We ran r2SCAN on TaNi7 (P-6m2) and found that its lattice constant a is 5.046 Å and its lattice constant c is 4.077 Å.

We ran r2SCAN+SOC on a boron dopant on an aluminum site (B_Al) in Al₂Ga₃In₃P₈ (P222, no. 16) (1 out of 4) and found that its substitution energy is 2.04 eV.

We ran PBEsol on a palladium dopant on a nickel site (Pd_Ni) in CuNi₄Ta (F4̄3m, no. 216) (1 out of 16) and found that its substitution energy is 0.52 eV.

When a neutral lanthanum monovacancy (V_La) in Al₂LaBaO₆ (Fm3̄m, no. 225) (40 atoms per supercell, pure elements as reference) is calculated with r2SCAN+D3(BJ)-ATM, the formation energy is 13.88 eV.

We ran HSE06 on Co₇Rh₃ (P6̄m2, no. 187) (remark: doubtful: the cell isn't fully relaxed) and found that its density of states within about 0.4 eV of the Fermi level is 0.359 states/eV per atom, its spin polarisation near the Fermi level is -17.27 % and its largest spin moment on one atom is 2.315 μB.

We ran r2SCAN on In₃AlS₄ (Pm, no. 6) (remark: doubtful: it relaxed to a cell whose proportions differ from the given one's by over 8%) and found that its volume is 24.4 Å³ per atom.

When the (100) surface of Zn5SeTe4 (I-4m2) (8.5 Å film) is calculated with vdW-DF2 (remark: doubtful: it includes the strain energy of another functional's geometry), the surface energy is 0.27 J/m².

When a Heusler AlCo₂Zr(110) slab (film thickness 8.5 Å) is calculated with SevenNet-l3i5 (machine-learned potential), the surface energy is 1.71 J/m².

We ran r2SCAN on Br substituting for B in NiB (Cmcm) (1 in 12) and found that its density of states within about 0.4 eV of the Fermi level is 0.387 states/eV per atom.

When the (001) surface of BaMgO2 (Pnma) (18.0 Å film) is calculated with r2SCAN, the electron affinity is 1.56 eV.

When a neutral hydrogen interstitial (Hᵢ) in Ti₂Si₃ (Fmmm, no. 69) (supercell of 30 atoms) is calculated with r2SCAN, the largest shift of a host atom is 0.101 Å.

We ran HSE06 on a calcium dopant on a zinc site (Ca_Zn) (site 2 of 2) in Ta₂Zn₃O₈ (C2/c, no. 15) (1 out of 6) and found that its substitution energy is -3.16 eV.